Simulation summary

When wurtzite GaN alloyed with Mg and Ge at 12.5% and 12.5% of the cation sites, respectively (stress-free, one quasi-random Ga36Mg6Ge6N48 cell) is calculated with hybrid DFT (HSE06) (remark: not checked against measurements), the cell length a is 3.199 Å and the lattice constant c is 5.184 Å.
We ran r2SCAN ΔSCF on HSE06 geometries on an O atom (bonded to 2 Si at 1.64 to 1.65 Å with an angle of 130°; 2.8 Å from the defect's centre; 0.8 Å into the amorphous SiO2 from the interface at the Si face (0001) of 4H-SiC) at a C dangling bond (backed by three C, a C on a Si site of the top layer) with added OH (charge 0; 0.2 Å into the amorphous SiO2 from the interface at the Si face (0001) of 4H-SiC) in a stack of model 4 of SiO₂ on polar 4H-SiC surfaces (remark: atoms' shifts narrowly missed their lab check; one small model of the interface) and found that its O 1s core-electron binding energy shift (ΔCEBE), zeroed at the interior average of the amorphous SiO₂ film without the defect is -0.71 eV.
We ran hybrid DFT (HSE06) on an O vacancy near the interface of SiO₂ on Si₀.₇₅Ge₀.₂₅(001) at the in-plane lattice constant of Si (2.0 Å into the amorphous SiO2 from interface 1, total charge 0, reaction: Si-Si + H2 → Si-H + H-Si) (remark: one path at one site in one model; may include a change elsewhere in the stack; not checked against measurements) and found that its reverse activation energy is 2.48 eV.
When the [11̄1] step on the (110) surface of W (Im3̄m) (unreconstructed, one layer high, from the vicinal (4 3 -1) surface with terraces 9.0 Å wide) is calculated with RPBE on rescaled PBEsol geometries (remark: such dipoles came out smaller than the few measured ones), the dipole moment per step-edge period μ_step (positive for a work function decrease) is 0.177 D.
We ran r2SCAN+rVV10 on a free-standing (001) film of 6 cation layers cut from monoclinic (P21/c) HfO2 (bare) (remark: this method missed its lab check) and found that its percent change in the distance between cation planes 1 and 2 with respect to the bulk (counting inward from each surface and averaging the two) is 1.6 %, its percent change in the distance between cation planes 2 and 3 with respect to the bulk (counting inward from each surface and averaging the two) is 1.3 % and its percent change in the distance between cation planes 3 and 4 with respect to the bulk (counting inward from each surface and averaging the two) is 1.1 %.
When the dissociation of adsorbed SiFN(CH₃)₂ into adsorbed SiN(CH₃)₂ and F on the Co/Si-terminated CoSi(100) surface is calculated with r2SCAN+rVV10//rev-vdW-DF2 (remark: the same calculation in rev-vdW-DF2 missed its lab check; the slab's lower magnetic state isn't used), the forward barrier Ea,fwd, referenced to the adsorbed reactant is 0.85 eV.
We ran DFT (r2SCAN) on P42/nmc tetragonal Hf₀.₅Zr₀.₅O₂, Gd on 12.5% of cation sites, compensating O vacancies on 3.12% of O sites (clamped to the polar phase's (111) plane at -2% biaxial strain, in its own lowest orientation, one quasi-random Hf14Zr14Gd4O62 cell) (remark: the same calculation in r2SCAN+rVV10 missed its lab check; the tetragonal cell is distorted, and is tetragonal only on average; nearer to cubic than to tetragonal) and found that its mean strain-clamped static permittivity, electronic plus ionic is 29.1, its strain-clamped static relative permittivity normal to the film, c axis at about 55° to the normal is 32.4, its smallest principal component of the clamped static dielectric tensor is 25.5, its middle eigenvalue of the static dielectric tensor at fixed strain is 28.4 and its ε_max^S (static, largest principal value) is 33.5.
When the point defect Mo_Al in B2 NiAl is calculated with RPBE (remark: not checked against measurements), the relaxation volume is 4.4 Å³, the slope of the defect formation energy versus biaxial strain in the (001) plane (tensile positive) is -28 meV/% and the strain derivative of the defect formation energy under uniaxial tension along [100] is -8 meV/%.
We ran r2SCAN+rVV10 on the etch step (*N)2(*NH)Si(OCH3) + H2O(g) → (*N)2Si(OCH3)(OH)···*NH2 (H2O adding across the Si-N back bond (to *NH)) on β-Si₃N₄(0001) surface with 6.0 NH₂ groups and 6.0 NH groups per nm² (1.50 nm² cell) and found that its slab HOMO energy vs. vacuum before the reaction step is -4.30 eV, its lowest unoccupied orbital energy of the initial slab on the absolute vacuum scale is -0.53 eV and its dipole change Δμ per cell along the outward surface normal (TS minus starting surface) is -0.09 e Å.
When a Ga atom (bonded to 4 O; 3.52 Å from the defect) at an O vacancy holding one H (charge +1; as H on metal; the missing O was bonded to 1 In and 2 Ga; nearest metals Ga at 1.7 Å, In at 2.2 Å, Ga at 2.4 Å, Ga at 2.7 Å and Ga at 3.5 Å) in amorphous indium gallium oxide with an atomic In:Ga ratio of 3:1 is calculated with DFT (r2SCAN) (remark: not checked against measurements; a learned potential made the glass; without the cell's charged background, about 0.2 eV higher per unit of positive charge; with the core hole its sign may differ), the initial-state Ga 1s core-level shift (CLS) from the mean Ga binding energy in the defect-free film is 0.10 eV and the Ga 1s BE shift (initial state only, same atom, defective minus pristine) is 0.02 eV.
We ran r2SCAN on r2SCAN+rVV10 geometries on the reaction Si-O + HCl → Si-Cl + H-O of one molecule with one Si-O bond in porous carbon-doped oxide (SiCOH) with a methyl-to-silicon ratio of 2:3 (Si₂₇C₁₈O₄₅H₅₄ supercell) (lowest found in a search over such bonds) (remark: barely checked against measurements; the glass is a bond-switching model; probably about 0.2 eV too low, to judge by coupled cluster on molecules; a higher saddle may lie on the way) and found that its reaction barrier measured from the free molecule and the empty glass is 1.05 eV.
When the Bi_Si–B_Si pair in Si-I (charge 0, atom: B with 3 Si at 2.06 to 2.07 Å and 1 Bi at 2.40 Å, part of the defect) is calculated with PBEsol ΔSCF on r2SCAN geometries (remark: such values missed their lab check, which had only other elements; one k-point can split like atoms by about 0.3 eV), the ΔEB(B 1s) relative to B_Si (q = -1) is 0.63 eV.